DFT results

Calculations on Al4 Cu1 Ru1 [R3̄m] with GGA-PBE yield an electronic density of states near the Fermi level (within about 0.2 eV) of 0.366 states/eV per atom.

Calculations on the neutral point defect Cu_Li in Cu1 Ga2 Li1 S4 [I4̄2m] (32-atom simulation cell, with respect to the elemental phases) with DFT-LDA (remark: doubtful: it includes the strain energy of another functional's geometry) yield an energy of formation of 1.9 eV.

Calculations on a (112̄0)-oriented surface of ordered Ga₀.₅Al₀.₅Sb [R3m] (11.0 Å slab) with PBEsol+D3 yield an electron affinity of 4.0 eV.

Calculations on ordered Ga₀.₅Al₀.₅As₀.₅Sb₀.₅ [R3m] with r²SCAN yield a hole effective mass (harmonic mean over directions) of 0.131 mₑ.

Calculations on a neutral Cd interstitial in CdSe [Cmc21] (under -0.8% of biaxial strain in the (11-20) plane, 32-atom cell, Cd-rich) with GGA-PBEsol yield an energy of formation of 1.7 eV.

With rev-vdW-DF2, we obtain for Pt3 Se5 Te1 [P3m1] an electronic density of states near the Fermi level (within about 0.4 eV) of 0.341 states/eV per atom.

Calculations on Al3 As4 Ga2 In1 P2 [P1] with r²SCAN (remark: doubtful: it includes the strain energy of another functional's geometry) yield an excess enthalpy over a mechanical mixture of Cm InGa₂Al₃P₆ and Cm InGa₂Al₃As₆ of 3.620 meV atom⁻¹.

With GGA-PBEsol, we obtain for a (111)-oriented surface of L12 NiAu₃ (9.1 Å slab) an electron work function of 5.3 eV.

With DFT-LDA, we obtain for the point defect Mg_Al (next to 3 As and 1 P) in ordered AlP₀.₅As₀.₅ [R3m] (in-plane biaxial strain of +0.5%, (0001) orientation (pseudocubic {111}), 1-in-14 substitution) (remark: doubtful: it includes the strain energy of another functional's geometry) an energy of substitution of 1.2 eV.

With r²SCAN, we obtain for a (100)-oriented surface of Ge3 Ir1 La1 [I4mm] (11.2 Å slab) an electron work function of 4.0 eV.

With HSE03, we obtain for ordered In₀.₃₇₅Ga₀.₅Al₀.₁₂₅P [Pm] a calculated largest energy gap near the Fermi level of 1.694 eV and a calculated electronic gap between occupied and empty levels of 1.694 eV.

Calculations on a (111) film of Be2B (about 11 Å thick, with Sc for the outermost Be) with GGA-PBEsol yield an electronic density of states near the Fermi level (within about 0.2 eV) of 0.385 states/eV per atom.